{"compound": "SiH4 adsorbed on a free monolayer of MoS2", "system": "coverage 0.72 per nm², intact", "method": "r²SCAN+rVV10", "net Bader charge on the adsorbate [e]": 0.00, "vacuum level shift on adsorption [eV]": 0.00}
{"compound": "gas-phase dissociative ionization e⁻ + SiMe(OH) → SiMe⁺ + OH + 2 e⁻", "method": "B2GP-PLYP-D3(BJ)//ωB97X-D3(BJ)", "remark": "not checked against measurements", "thermochemical threshold energy at 0 K [eV]": 12.15}
{"compound": "GaAs", "space_group": "F-43m, cubic", "system": "ordered alloy with B substituting for 1 of 8 Ga atoms, cell formula Ga7BAs8, SG F-43m, charge 0, shear plane (111), shear direction [11-2], other σij = 0", "method": "PBEsol", "remark": "not checked against measurements; earlier instabilities weren't tested", "ideal shear strength (first peak of the true stress) [GPa]": 5.10, "engineering shear strain at the peak stress [%]": 24.5, "change in the ideal shear strength from the pure host's [%]": 1.1}
{"compound": "bare platinum(111)", "system": "reaction Ru(tmm)(CO)3 → C7H5O3Ru* + H* (by C-H scission; Ru(tmm)(CO)3 = tricarbonyl(trimethylenemethane)ruthenium) at a full inhibitor layer of trimethoxy(propyl)silane (bound by Si(nPr)(OMe)3 → SiC6H15O3* + ½ H2; 1.8 per nm²), 1.67 nm² of surface per supercell", "method": "rev-vdW-DF2//r²SCAN+rVV10", "remark": "not checked against measurements", "reaction energy (from the separated reactants to the adsorbed products) [eV]": 0.37}